Computed values

Crystal & Symmetry & Functional & Result \\
\hline
KAl$_5$S$_8$ & C2/m & r²SCAN & average partial charge on potassium by Bader partitioning 0.85 e; average partial charge on aluminum by Bader partitioning 2.37 e; average partial charge on sulfur by Bader partitioning -1.58 e \\
GdI$_3$ & C2/m & r2SCAN+rVV10 & average partial charge on gadolinium by Bader partitioning 1.87 e; average partial charge on iodine by Bader partitioning -0.62 e \\
FeGa$_2$S$_4$ & I-42m & r²SCAN & average partial charge on iron by Bader partitioning 1.08 e; average partial charge on gallium by Bader partitioning 1.31 e; average partial charge on sulfur by Bader partitioning -0.92 e \\
Fr$_2$NaScF$_6$ & Fm-3m & r²SCAN & average partial charge on francium by Bader partitioning 0.93 e; average partial charge on sodium by Bader partitioning 0.92 e; average partial charge on scandium by Bader partitioning 2.23 e; average partial charge on fluorine by Bader partitioning -0.84 e \\